Simulation summary

PBEsol gives CaF2 (Fm-3m) (fluorite-type structure, in shear on (001) along [100], other stresses relaxed) (remark: the same calculation in r2SCAN missed its lab check; in r2SCAN an instability sets in before the peak) an ideal shear strength τ$_{max}$ (first peak of true stress vs. strain) of 10.0 GPa.
r²SCAN predicts that ruthenium monoaluminide (Pm-3m) (under (110)[1-10] shear, all other stress components relaxed) (remark: this method missed its lab check) has an ideal shear strength τ$_{max}$ (first peak of true stress vs. strain) of 20.1 GPa and a normalized ideal shear strength τ$_{max}$/G of 0.218.
RPBE predicts that titanium disilicide (Fddd) (C54 cell with b < a < c, fully relaxed shear deformation in the (001)[010] slip system) (remark: the same calculation in r2SCAN missed its lab check; in r2SCAN an instability sets in before the peak) has an ideal shear strength τ$_{max}$ (first peak of true stress vs. strain) of 19.8 GPa.
RPBE gives zirconium mononitride (Fm-3m) (under (111)[11-2] shear, all other stress components relaxed) (remark: the same calculation in r2SCAN missed its lab check; in r2SCAN an instability sets in before the peak) an ideal shear strength τ$_{max}$ (first peak of true stress vs. strain) of 35.9 GPa.